Calculated properties

At the r2SCAN level, a (100) slab of Ba2S2Se2Ta (I4/mmm) (11.9 Å thin film) shows a surface energy per unit area of 0.57 J/m^2.